{"formula": "C6H7NS3", "sg": "P21/m", "xc": "rVV10", "remark": "doubtful", "harmonic average of the effective mass of holes over crystal directions [m_e]": 1.527}
{"formula": "SrBiFeTiO6", "sg": "R3, no. 146", "xc": "DFT (PBEsol)", "remark": "not the ground state; doubtful", "harmonic average of the effective mass of holes over crystal directions [m_e]": 1.638}
{"formula": "C6H7N3O3", "sg": "P2_1/c, no. 14", "case": "ε_biax = -0.8% in the (001) plane", "xc": "rVV10", "remark": "doubtful", "harmonic average of the effective mass of holes over crystal directions [m_e]": 5.401}
{"formula": "MgIn2Se2Te2", "sg": "C2, no. 5", "case": "ε_biax = -1.2% in the (001) plane", "xc": "r2SCAN meta-GGA", "harmonic average of the effective mass of holes over crystal directions [m_e]": 0.311, "E_strain [meV per atom]": 1.909, "mean biaxial stress (tension positive) [GPa]": -0.785}
{"formula": "TiSnZrS6", "sg": "P-31c, no. 163", "xc": "MS-PBEl", "harmonic average of the effective mass of holes over crystal directions [m_e]": 0.824}
{"formula": "Ag2SnSiTe4", "sg": "P1", "case": "+4.5% uniaxial strain along [010], other dimensions held", "xc": "DFT (PBEsol)", "remark": "doubtful: the gap is so narrow that the bands may be inverted", "harmonic average of the effective mass of holes over crystal directions [m_e]": 0.284}
{"formula": "C4H15B11Br6Si", "sg": "P-1, no. 2", "xc": "r²SCAN+D3(BJ)", "remark": "doubtful: the cell isn't fully relaxed", "harmonic average of the effective mass of holes over crystal directions [m_e]": 2.377}
{"formula": "KScTe2", "sg": "P6_3/mmc, no. 194", "xc": "DFT (PBEsol)", "harmonic average of the effective mass of holes over crystal directions [m_e]": 0.296, "GH [GPa]": 19.26, "polycrystalline Young's modulus (Hill) [GPa]": 48.32, "C11 [GPa]": 58.62, "C12 [GPa]": 21.18}
{"formula": "CBrAs", "sg": "R3m, no. 160", "case": "ε_biax = -0.5% in the (0001) plane", "xc": "GLLB-SC", "harmonic average of the effective mass of holes over crystal directions [m_e]": 1.474}
{"formula": "CS2", "sg": "Pbcn", "xc": "GLLB-SC", "harmonic average of the effective mass of holes over crystal directions [m_e]": 1.611}
{"formula": "C4H7BrINTe2", "sg": "Cc", "case": "at 3 GPa", "xc": "DFT (PBEsol)", "harmonic average of the effective mass of holes over crystal directions [m_e]": 2.129}
{"formula": "RuFeP4", "sg": "P2/m, no. 10", "xc": "DFT (PBEsol)", "remark": "doubtful: the gap is so narrow that the bands may be inverted", "harmonic average of the effective mass of holes over crystal directions [m_e]": 0.574}
{"formula": "InPbIO6", "sg": "P312, no. 149", "xc": "TASK", "harmonic average of the effective mass of holes over crystal directions [m_e]": 0.732}
{"formula": "W2MoSe6", "sg": "P-6m2, no. 187", "case": "0.5 GPa", "xc": "rev-vdW-DF2", "harmonic average of the effective mass of holes over crystal directions [m_e]": 0.977}
{"formula": "InVO4", "sg": "I4_1/a, no. 88", "case": "cell parameters taken from ScVO4", "xc": "SCAN", "remark": "doubtful", "harmonic average of the effective mass of holes over crystal directions [m_e]": 1.927}
{"formula": "C6H4BrNO3", "sg": "P2_1/c, no. 14", "case": "3 GPa", "xc": "HSE06+D3", "remark": "doubtful", "harmonic average of the effective mass of holes over crystal directions [m_e]": 1.024}